In4AlSb5 in Imm2 was studied in DFT-PBEsol, where its maximum first-shell bond length around aluminum equals 2.711 Å.